First-principles data

- Mg3CdTe4 (P-4m2), Mg vacancy, site 2f at 0.5 0.5 0.25, in the growth that favours it most: r2SCAN+rVV10 with HSE06 band edges defect formation energy at mid-gap 1.40 eV
- monoclinic CrPS₄ (C2/m), (001) surface plane, 2 S termination above S, from the bulk band edges: HSE06 ionization potential 6.67 eV
- monoclinic ZrO₂ (P2₁/c), Ruᵢ migration, +1 charge state, unpaired electrons: 1: r2SCAN migration energy barrier Em parallel to the (1 0 0) plane 2.95 eV, activation barrier for 3D migration (upper bound) 3.54 eV
- rhombohedral CeNCl (R3̄m): r2SCAN+rVV10 theoretical electronic band gap 1.21 eV
- triclinic ZnIn₂Te₃Se (P1), Se on the Te site, site 1a at 0.39 0.36 0.73, in the growth that favours it most: r2SCAN+rVV10 with HSE06 band edges defect formation energy of the 0 charge state for EF at the valence band edge 0.03 eV
- Ca2Hf7O16 (R-3), Ca on Hf's site, site 18f at 0.0 0.37 0.89: r2SCAN with HSE06 band edges (remark: further charges may be stable) zero-phonon line for electron capture in charge state -1 4.58 eV, relaxation energy for electron capture in charge state -1 1.34 eV, average phonon energy ⟨ħω⟩ for electron trapping at a defect of charge -1 54 meV, lower-bound Huang-Rhys factor for capture of an electron by the defect with charge -1 24.7, classical energy barrier to non-radiative electron capture by the defect in charge state -1 1.96 eV, emission peak energy for radiative electron capture in charge state -1 3.24 eV
- α-MnAs, (101̄0) surface plane, As termination above 2 Mn: r2SCAN local moment on the manganese atoms nearest the surface 3.83 μB
- AuI (P42/ncm): r2SCAN+rVV10 theoretical 1L band gap 2.01 eV, theoretical minimum direct band gap of the monolayer 2.45 eV, theoretical single-layer band gap including spin-orbit interaction 1.82 eV
- monoclinic CaFe₂Cl₆ (C2/m): r2SCAN+U+rVV10 energy of exfoliation 11.2 meV Å⁻², E_exf 45 meV atom⁻¹, exfoliation energy from a more stable stacking 11.9 meV Å⁻², IE (monolayer) 7.09 eV, χ (monolayer) 4.24 eV
- orthorhombic BaBiO₂I (Cmcm), (010) surface plane, a half layer of I termination above Ba and Bi, from the bulk band edges: r2SCAN ionization potential 6.68 eV
- rhombohedral CdGa₄P₄S (R3m), P monovacancy, site 3a at 0 0 0.05: r2SCAN with HSE06 band edges (remark: further charges may be stable) emission bandwidth at 300 K for electron capture by a center of charge +1 0.34 eV
- chalcopyrite ZnSiAs₂ (I4̄2d), Nd at the Zn position: r2SCAN with HSE06 band edges 0–0 transition energy for hole capture starting from charge state 0 1.49 eV, Franck–Condon relaxation energy on hole trapping by the 0 charge state 0.43 eV, mean phonon energy of the q → q + 1 hole-capture transition with q = 0 18 meV, classical hole capture barrier (q = 0) 0.64 eV, emission peak energy for radiative hole capture in charge state 0 1.05 eV, free-to-bound emission linewidth at 300 K (hole capture in charge state 0) 0.36 eV